First-principles data

When Fe substituting for Ti in NiAs-type TiS (on 1 of 18 sublattice sites) is calculated with GGA-PBEsol, the substitution energy E_sub is 2.64 eV.